First-principles data

Q: What does vdW-DF-cx give for the (100) surface of FeB-type TiSi (Pnma) (6.5 Å film) (remark: doubtful)?
A: The N(E) within ~0.2 eV of EF is 0.582 states/eV per atom.

Q: What does DFT-PBE give for a (100) slab of orthorhombic PtNiAl2 (Pmn21, no. 31) (thickness t = 4.1 Å)?
A: The N(E) within ~0.2 eV of EF is 0.526 states/eV per atom.

Q: What does PBE+D3(BJ) give for 2H-tantalum(IV) sulfide?
A: The N(E) within ~0.2 eV of EF is 0.752 states/eV per atom.

Task: estimate the DFT-PBEsol result for a (001) slab of orthorhombic TaW2 (Fmmm, no. 69) (thickness t = 13.6 Å).
Answer: N(E) within ~0.2 eV of EF 0.628 states/eV per atom